formula, case, theory, remark, result
amorphous In-Ga-Zn-O (In:Ga:Zn = 1:1:4), "O atom (bonded to 2 In and 2 Zn; 2.91 Å from the defect) at an O vacancy (charge 0; the missing O was bonded to 1 In, 1 Ga and 2 Zn; nearest metals Ga at 1.6 Å, Zn at 1.7 Å, In at 2.4 Å, Zn at 2.6 Å and Zn at 3.3 Å)", LAK on r2SCAN geometries, such values missed their lab check; a learned potential made the glass, oxygen-17 quadrupolar coupling C_Q 3.28 MHz
the reaction RhCl(CO)2* → Rh(CO)2* + Cl* on Rh(111) precovered with 6.0 NH per nm², 1.01 nm² cell, harmonic transition-state theory on r2SCAN+rVV10//rev-vdW-DF2, "the same calculation in rev-vdW-DF2 missed its lab check on clean surfaces' barriers; the layer rearranges into a higher form than its reference, and a lower one may exist; the barrier may be too high, as the path starts above the reactants' lowest state; the saddle has no imaginary mode on a rigid slab; the slab's lower magnetic state isn't used; may be too fast, as any rise to the separated fragments isn't counted", log10 k_f(200 °C) in s⁻¹ 5.6; log10 k_f(300 °C) in s⁻¹ 7.0; log10 k_f(400 °C) in s⁻¹ 8.0
decomposition of surface-bound COOH to surface-bound CO2 and hydrogen adatom on Mo(110), -, r2SCAN+rVV10//rev-vdW-DF2, not checked against measurements, ΔE_r (each adsorbed species calculated separately) -0.87 eV
"heavily N-doped diamond (Fd-3m, doping concentration 2.8 × 10²¹ cm⁻³, 1.56% of C lattice sites)", "periodically repeated neutral impurity with 3m point symmetry, at the pure host's r2SCAN lattice constants, SOC not included", LAK on r2SCAN geometries, not checked against measurements, "relative conduction band velocity at E_F assuming one electron per dopant (doped over undoped, with the dopant-array band-folding correction) 1.09; retained spectral weight (unfolded conduction band, at the level for 1 electron/dopant) 77 %; N contribution to the conduction band at the energy reached by filling it with one electron per dopant 3.1 %; projected weight of the undoped conduction band on the atom to be replaced, at the level one electron per dopant would reach 1.6 %"